First-principles data

crystal, space group, system, functional, remark, result, lab value
GaAlSbAs(11-20), #160, 4.2 Å film, PBEsol, -, E_surf 0.5 J m⁻², -
beta-Si3N4, -, "substitutional Al impurity at the Si site, 1 in 12", PBE, -, a 7.708 Å; c 2.938 Å; average of the 4 shortest interatomic distances from the doping site 1.842 Å; relative change in mean atomic volume 1.666 %, -
Ni2GeSi, P21/m, "(010) surface, 6.8 Å film", PBE, -, average DOS within approximately ±0.2 eV of the Fermi level 0.451 states/eV per atom, -
SiGe3N4O2, #1, "neutral N vacancy defect (site 1 of 4), 30-atom cell", HSE06@PBE, -, calculated widest DOS gap near the Fermi level E_F 1.939 eV; max. atomic spin moment m_s 0.166 μB, -
GeHfO4(1 0 0), #65, 13.1 Å film, HSE06@PBE, -, calculated E_gap 2.8 eV, -
monoclinic InSe, -, -, PET-OMat-S+D3(BJ) (machine-learned potential), -, formation enthalpy -0.5 eV per atom, "InSe (phase not stated): formation enthalpy = -28 kcal/mol, or -0.607 eV/atom (298 K)"
MnFePdSi, F-43m, "Pt substituting for Pd, 25% Pt", PBE, -, average DOS within approximately ±0.4 eV of the Fermi level 0.456 states/eV per atom; spin polarization ratio near the Fermi energy 49.04 %; total magnetic moment per cell 19.74 μB; max. atomic spin moment m_s 3.146 μB, -
MoCoSi, Pnma, "(100) surface, 12.1 Å film", revPBE, -, average DOS within approximately ±0.2 eV of the Fermi level 0.965 states/eV per atom, -
Pb6Te2SSe3, #8, -, PBE, doubtful, conduction-band effective mass 0.20 m0, -
Co, -, "(0001) thin film, about 8 Å thick, with Pd for the outermost Co", r²SCAN, -, WF 4.7 eV, -
IrRh(1 1 0), #47, 6.7 Å film, PBE, -, E_surf 2.2 J m⁻², -
IrPtGe2(0 1 0), #26, 18.8 Å film, LDA, -, calculated E_gap 0.0 eV, -
CuPt-type In0.5Al0.5P(11-20), -, 10.1 Å film, WC, -, electron affinity χ 4.5 eV, -
chalcopyrite ZnSnP2, I-42d, "(110) surface, 7.9 Å film", HSE06@PBE, -, calculated E_gap 1.3 eV, "ZnSnP2 (chalcopyrite, I-42d): band gap = 1.45 eV (300 K, direct, undoped)"
CoPd, Pmmn, "(100) surface, 9.2 Å film", r²SCAN, -, average DOS within approximately ±0.2 eV of the Fermi level 0.811 states/eV per atom; spin polarization ratio near the Fermi energy -68.71 %; max. atomic spin moment m_s 2.233 μB, -
Sb2SSeI2, #31, -, HSEsol, -, calculated widest DOS gap near the Fermi level E_F 1.996 eV; calculated E_LUMO − E_HOMO 1.996 eV, -
SnSi7C6Ge2, #6, -, r²SCAN, -, average DOS within approximately ±0.4 eV of the Fermi level 0.095 states/eV per atom, -
zinc-blende CdTe, #216, -, CHGNet 0.3.0+D3(BJ) (machine-learned potential), -, isotropic aggregate V_P 2.443 km/s; aggregate shear-wave velocity V_S 0.564 km/s; Debye temperature from elastic wave velocities 58.82 K, "longitudinal speed of sound = 3.35 km/s (zincblende), transverse speed of sound = 1.7 km/s (zincblende, 300 K), Debye temperature = 160 K (cubic)"
CoNi2Si6(1 0 0), #71, 3.8 Å film, PBEsol, -, average nearest-neighbor distance 2.287 Å; film thickness measured between the outermost atomic centers 2.062 Å; separation of the closest pair of atoms 2.282 Å, -
Ca3Si5Ge, #146, -, PBE, -, average DOS within approximately ±0.4 eV of the Fermi level 0.177 states/eV per atom; enthalpy of mixing ΔH_mix from the P-3m1 end members CaGe2 and CaSi2 6.446 meV per atom, -
Ga4TeSe2S, #156, "substitutional Ge impurity at the Ga site (site 3 of 4), 1 in 16", PBE+D3(BJ), -, a 3.825 Å; c 15.82 Å; average of the 4 shortest interatomic distances from the doping site 2.614 Å; relative change in mean atomic volume -0.227 %, -
Mn2Co4GaSi, #166, "neutral antisite Mn on the Si sublattice, 32-atom cell", PBEsol, -, average DOS within approximately ±0.4 eV of the Fermi level 0.497 states/eV per atom; spin polarization ratio near the Fermi energy 76.26 %; total magnetic moment per cell 39 μB; max. atomic spin moment m_s 2.712 μB, -
AlCu(0 0 1), #59, 10.3 Å film, PBE+D3(BJ), -, WF 4.2 eV, -
ordered Hf0.5Zr0.5S2, #12, "isolated sheet, 1 layer", PBE0@PBE, -, calculated minimum direct band gap 2.764 eV, -